Calculated properties

With LDA, we obtain for the (110) face of cubic MgScZnIn (#216) (film thickness 12.0 Å) a calculated electronic band gap of 0.0 eV.
With HSE06, we obtain for the (100) face of orthorhombic MgPtPd4 (#65) (film thickness 7.8 Å) a calculated electronic band gap of 0.0 eV.
With HSE06, we obtain for the (001) face of orthorhombic V3SiC (#62) (film thickness 5.6 Å) a calculated electronic band gap of 0.0 eV.
Calculations on the (11-20) face of hexagonal Mg4Pd2GaAl (#187) (film thickness 8.8 Å) with HSE06 yield a calculated electronic band gap of 0.0 eV.
Calculations on orthorhombic Mo2WPt6Cu2Ni (#38) with HSE06 yield a calculated electronic band gap of 0.0 eV.
Calculations on the (010) face of monoclinic CdZn3S2Se2 (#8) (film thickness 4.0 Å) with HSE06 yield a calculated electronic band gap of 3.4 eV.
With HSE06, we obtain for monoclinic Sr2CuGe2 (#12) a calculated electronic band gap of 0.0 eV.
Calculations on the (100) face of tetragonal Fr4TlBr5 (#79) (film thickness 11.3 Å) with HSE06 yield a calculated electronic band gap of 4.7 eV.